DFT results

C9H7ClN2S2 (space group P21) by r²SCAN+rVV10 => principal EFG component Vzz at the Cl site 36.3 ×10²¹ V/m², electric field gradient asymmetry η at the chlorine nucleus 0.08, absolute value of eQV_zz/h at the chlorine nucleus 71.8 MHz, highest NQR transition frequency for Cl 35.9 MHz
Y₅Fe₂Se₂ (space group Cmcm) by r²SCAN => principal EFG component Vzz at the Se site 3.51 ×10²¹ V/m², electric field gradient asymmetry η at the selenium nucleus 0.29
SrSn₂Ge₂ (space group P3̄m1) by r²SCAN => principal EFG component Vzz at the Sr site 0.44 ×10²¹ V/m², electric field gradient asymmetry η at the strontium nucleus 0.00, absolute value of eQV_zz/h at the strontium nucleus 3.27 MHz, highest NQR transition frequency for Sr 0.545 MHz, principal EFG component Vzz at the Sn site -4.81 ×10²¹ V/m², electric field gradient asymmetry η at the tin nucleus 0.00
Zr₃Fe₄Si₄ (space group Immm) by r²SCAN => principal EFG component Vzz at the Fe site -4.55 ×10²¹ V/m², electric field gradient asymmetry η at the iron nucleus 0.13
RuSeS (space group Pmn21) by r²SCAN => principal EFG component Vzz at the Ru site 4.71 ×10²¹ V/m², electric field gradient asymmetry η at the ruthenium nucleus 0.90, absolute value of eQV_zz/h at the ruthenium nucleus 52.4 MHz, highest NQR transition frequency for Ru 14.1 MHz, principal EFG component Vzz at the Se site 32.5 ×10²¹ V/m², electric field gradient asymmetry η at the selenium nucleus 0.23
ScHfAg (space group C2/m) by r²SCAN => principal EFG component Vzz at the Sc site -1.92 ×10²¹ V/m², electric field gradient asymmetry η at the scandium nucleus 0.47, absolute value of eQV_zz/h at the scandium nucleus 10.2 MHz, highest NQR transition frequency for Sc 2.14 MHz, principal EFG component Vzz at the Hf site 14.2 ×10²¹ V/m², electric field gradient asymmetry η at the hafnium nucleus 0.16
CaSnSb (space group P4/nmm) by r²SCAN+rVV10 => principal EFG component Vzz at the Sb site 26.6 ×10²¹ V/m², electric field gradient asymmetry η at the antimony nucleus 0.00, absolute value of eQV_zz/h at the antimony nucleus 349 MHz, highest NQR transition frequency for Sb 105 MHz
Ba₂RhSn₆ (space group P3̄m1) by r²SCAN => principal EFG component Vzz at the Ba site 0.95 ×10²¹ V/m², electric field gradient asymmetry η at the barium nucleus 0.00, absolute value of eQV_zz/h at the barium nucleus 5.43 MHz, highest NQR transition frequency for Ba 2.71 MHz, principal EFG component Vzz at the Rh site -4.17 ×10²¹ V/m², electric field gradient asymmetry η at the rhodium nucleus 0.00
Y₄CoAl (space group C2/c) by r²SCAN => principal EFG component Vzz at the Co site 1.46 ×10²¹ V/m², electric field gradient asymmetry η at the cobalt nucleus 0.80, absolute value of eQV_zz/h at the cobalt nucleus 14.9 MHz, highest NQR transition frequency for Co 2.96 MHz, principal EFG component Vzz at the Al site 1.97 ×10²¹ V/m², electric field gradient asymmetry η at the aluminum nucleus 0.63
Au₂GaSn₈ (space group C2/m) by r²SCAN => principal EFG component Vzz at the Ga site 7.61 ×10²¹ V/m², electric field gradient asymmetry η at the gallium nucleus 0.50, absolute value of eQV_zz/h at the gallium nucleus 31.5 MHz, highest NQR transition frequency for Ga 16.4 MHz
Mg₆Ga₅Bi (space group Cmmm) by r²SCAN => principal EFG component Vzz at the Bi site -22.1 ×10²¹ V/m², electric field gradient asymmetry η at the bismuth nucleus 0.69, absolute value of eQV_zz/h at the bismuth nucleus 225 MHz, highest NQR transition frequency for Bi 36.1 MHz
ScZrAl (space group P4/nmm) by r²SCAN => principal EFG component Vzz at the Sc site -1.25 ×10²¹ V/m², electric field gradient asymmetry η at the scandium nucleus 0.00, absolute value of eQV_zz/h at the scandium nucleus 6.67 MHz, highest NQR transition frequency for Sc 1.43 MHz, principal EFG component Vzz at the Zr site 0.53 ×10²¹ V/m², electric field gradient asymmetry η at the zirconium nucleus 0.00
Ba₂MgAg₆Zn (space group C2/m) by r²SCAN => principal EFG component Vzz at the Ba site -4.03 ×10²¹ V/m², electric field gradient asymmetry η at the barium nucleus 0.73, absolute value of eQV_zz/h at the barium nucleus 23.0 MHz, highest NQR transition frequency for Ba 12.5 MHz, principal EFG component Vzz at the Mg site -1.93 ×10²¹ V/m², electric field gradient asymmetry η at the magnesium nucleus 0.00
La₂CoRhSi₄ (space group Amm2) by r²SCAN => principal EFG component Vzz at the Co site -2.16 ×10²¹ V/m², electric field gradient asymmetry η at the cobalt nucleus 0.20, absolute value of eQV_zz/h at the cobalt nucleus 21.9 MHz, highest NQR transition frequency for Co 4.68 MHz, principal EFG component Vzz at the Rh site -3.07 ×10²¹ V/m², electric field gradient asymmetry η at the rhodium nucleus 0.07
Pd2AuAl3 (space group P4/mmm) by r²SCAN => principal EFG component Vzz at the Pd site 0.25 ×10²¹ V/m², electric field gradient asymmetry η at the palladium nucleus 0.00, absolute value of eQV_zz/h at the palladium nucleus 3.96 MHz, highest NQR transition frequency for Pd 1.19 MHz
Y₂ScAlN (space group P4/mmm) by r²SCAN => principal EFG component Vzz at the Al site -0.85 ×10²¹ V/m², electric field gradient asymmetry η at the aluminum nucleus 0.00, absolute value of eQV_zz/h at the aluminum nucleus 3.00 MHz, highest NQR transition frequency for Al 0.900 MHz, principal EFG component Vzz at the N site 0.04 ×10²¹ V/m²
La₂Ag₃Zn₄Al (space group P4̄m2) by r²SCAN => principal EFG component Vzz at the La site 4.88 ×10²¹ V/m², electric field gradient asymmetry η at the lanthanum nucleus 0.49, absolute value of eQV_zz/h at the lanthanum nucleus 24.3 MHz, highest NQR transition frequency for La 5.07 MHz, principal EFG component Vzz at the Al site -1.72 ×10²¹ V/m², electric field gradient asymmetry η at the aluminum nucleus 0.00
NiN2S2 (space group C2/m) by r²SCAN+rVV10 => principal EFG component Vzz at the Ni site 1.00 ×10²¹ V/m², electric field gradient asymmetry η at the nickel nucleus 0.08, absolute value of eQV_zz/h at the nickel nucleus 3.93 MHz, highest NQR transition frequency for Ni 1.97 MHz, principal EFG component Vzz at the N site -11.5 ×10²¹ V/m², electric field gradient asymmetry η at the nitrogen nucleus 0.01
La₈Ga₂Sb (space group C2/m) by r²SCAN => principal EFG component Vzz at the Ga site 2.07 ×10²¹ V/m², electric field gradient asymmetry η at the gallium nucleus 0.48, absolute value of eQV_zz/h at the gallium nucleus 8.55 MHz, highest NQR transition frequency for Ga 4.43 MHz, principal EFG component Vzz at the Sb site -4.87 ×10²¹ V/m², electric field gradient asymmetry η at the antimony nucleus 0.75
CoNi₁₅Ge₄ (space group P4/mmm) by r²SCAN => principal EFG component Vzz at the Co site -5.39 ×10²¹ V/m², electric field gradient asymmetry η at the cobalt nucleus 0.00, absolute value of eQV_zz/h at the cobalt nucleus 54.8 MHz, highest NQR transition frequency for Co 11.7 MHz
cubic Laves phase YbFe₂ by r²SCAN => principal EFG component Vzz at the Fe site -4.09 ×10²¹ V/m², electric field gradient asymmetry η at the iron nucleus 0.07
Rb₂K₃NaF₆ (space group C2/m) by r²SCAN => principal EFG component Vzz at the Rb site 2.62 ×10²¹ V/m², electric field gradient asymmetry η at the rubidium nucleus 0.07, absolute value of eQV_zz/h at the rubidium nucleus 8.45 MHz, highest NQR transition frequency for Rb 4.23 MHz, principal EFG component Vzz at the Na site -0.54 ×10²¹ V/m², electric field gradient asymmetry η at the sodium nucleus 0.52
Co₄Ni₈Rh (space group C2/m) by r²SCAN => principal EFG component Vzz at the Rh site -1.50 ×10²¹ V/m², electric field gradient asymmetry η at the rhodium nucleus 0.44
MoP2O7 (space group P21) by r²SCAN+U => principal EFG component Vzz at the Mo site -12.6 ×10²¹ V/m², electric field gradient asymmetry η at the molybdenum nucleus 0.08, absolute value of eQV_zz/h at the molybdenum nucleus 6.72 MHz, highest NQR transition frequency for Mo 2.01 MHz
Ba6Sr2Ca (space group P21/m) by r²SCAN => principal EFG component Vzz at the Ca site 0.78 ×10²¹ V/m², electric field gradient asymmetry η at the calcium nucleus 0.04, absolute value of eQV_zz/h at the calcium nucleus 0.768 MHz, highest NQR transition frequency for Ca 0.164 MHz
Y₃Pd₅Cu₂ (space group P4/mbm) by r²SCAN => principal EFG component Vzz at the Cu site -4.65 ×10²¹ V/m², electric field gradient asymmetry η at the copper nucleus 0.13, absolute value of eQV_zz/h at the copper nucleus 24.7 MHz, highest NQR transition frequency for Cu 12.4 MHz
RbDyS₂ (space group R3̄m) by r²SCAN+rVV10 => principal EFG component Vzz at the Rb site -7.00 ×10²¹ V/m², electric field gradient asymmetry η at the rubidium nucleus 0.00, absolute value of eQV_zz/h at the rubidium nucleus 22.6 MHz, highest NQR transition frequency for Rb 11.3 MHz, principal EFG component Vzz at the S site -0.102 ×10²¹ V/m², electric field gradient asymmetry η at the sulfur nucleus 0.00
Zr₃RhAl₃Si₂ (space group P6̄2m) by r²SCAN => principal EFG component Vzz at the Al site -2.02 ×10²¹ V/m², electric field gradient asymmetry η at the aluminum nucleus 0.48, absolute value of eQV_zz/h at the aluminum nucleus 7.17 MHz, highest NQR transition frequency for Al 2.07 MHz, principal EFG component Vzz at the Si site -2.69 ×10²¹ V/m², electric field gradient asymmetry η at the silicon nucleus 0.00
SrSn(AsO4)2 (space group C2/m) by r²SCAN => principal EFG component Vzz at the Sr site -8.90 ×10²¹ V/m², electric field gradient asymmetry η at the strontium nucleus 0.43, absolute value of eQV_zz/h at the strontium nucleus 65.6 MHz, highest NQR transition frequency for Sr 10.8 MHz, principal EFG component Vzz at the Sn site -6.08 ×10²¹ V/m², electric field gradient asymmetry η at the tin nucleus 0.19
Rh₆Sn₃B₂Bi₂ (space group P6̄2m) by r²SCAN => principal EFG component Vzz at the Rh site -2.63 ×10²¹ V/m², electric field gradient asymmetry η at the rhodium nucleus 0.70, principal EFG component Vzz at the Sn site -16.6 ×10²¹ V/m², electric field gradient asymmetry η at the tin nucleus 0.93, principal EFG component Vzz at the Bi site 37.7 ×10²¹ V/m², electric field gradient asymmetry η at the bismuth nucleus 0.00
YRuAl11 (space group C2/m) by r²SCAN => principal EFG component Vzz at the Y site -1.73 ×10²¹ V/m², electric field gradient asymmetry η at the yttrium nucleus 0.79, principal EFG component Vzz at the Ru site -1.71 ×10²¹ V/m², electric field gradient asymmetry η at the ruthenium nucleus 0.79, absolute value of eQV_zz/h at the ruthenium nucleus 19.0 MHz, highest NQR transition frequency for Ru 5.21 MHz
BaCu₇Zn₅ (space group Imm2) by r²SCAN => principal EFG component Vzz at the Ba site 7.93 ×10²¹ V/m², electric field gradient asymmetry η at the barium nucleus 0.18, absolute value of eQV_zz/h at the barium nucleus 45.2 MHz, highest NQR transition frequency for Ba 22.7 MHz